Computed values

formula  space group  case  theory  principal ¹⁴N hyperfine value (smallest in size) [MHz]  principal ¹⁴N hyperfine value (middle in size) [MHz]  principal ¹⁴N hyperfine value (largest in size) [MHz]  core-polarization part of the isotropic ¹⁴N hyperfine coupling [MHz]
beta-silicon nitride  P6_3/m  Ir interstitial, charge +1, spin 1, about S6 symmetry, nucleus: N with 3 Si at 1.76 Å and 1 Ir at 2.46 Å, 2.46 Å from the atom with the most spin, mean of 6 alike  DFT-HSE06  7.27  7.30  13.3  -1.61
AlN (aluminum nitride)  -  complex of substitutional Ca on the Al site and substitutional S on the N site, charge +1, spin 1/2, about Cs symmetry, nucleus: N with 4 Al at 1.86 to 1.91 Å, 2.78 Å from the atom with the most spin, mean of 2 alike  DFT-HSE06  0.51  0.52  10.8  -3.28
GaN (gallium(III) nitride)  -  complex of substitutional In on the Ga site and a Ga vacancy defect, charge -1, spin 1, about Cs symmetry, nucleus: N with 3 Ga at 1.92 to 1.93 Å, with the most spin, mean of 2 alike  DFT-HSE06  -0.04  0.12  57.2  -19.4
BN (boron nitride)  F-43m  substitutional Cu on the B site, charge 0, spin 1, about C2v symmetry, nucleus: N with 3 B at 1.49 to 1.53 Å and 1 Cu at 1.79 Å, 1.79 Å from the atom with the most spin, mean of 2 alike  DFT-HSE06  0.43  -1.01  10.1  -3.84